According to r2SCAN, scandium thallium carbide (Sc₂TlC) (space group P6₃/mmc) has a volume of 18.6 Å³ per atom. According to r2SCAN+rVV10, Ca₄Sn₄Te₇Se (space group I4mm) has a net moment of 0.00 μB per atom.